Computed values

- HfZrO4 (HZO) [Pc], yttrium-aluminum pair (Y(Zr)–Al(Zr)), ordered alloy, ground-state structure in each charge state: HSE06 hybrid DFT (remark: not checked against measurements) ΔE^f (q = 0, hydrostatic, ΔV/V_0 = -1.5%) 121 meV, ΔE^f (q = 0, hydrostatic, ΔV/V_0 = +1.5%) -131 meV, formation energy at -2% (001) biaxial strain relative to the unstrained crystal, q = 0 88 meV, formation energy at +2% (001) biaxial strain relative to the unstrained crystal, q = 0 -186 meV, change in defect formation energy at -1% strain under uniaxial stress along [100], charge state 0 9 meV, change in defect formation energy at +1% strain under uniaxial stress along [100], charge state 0 -19 meV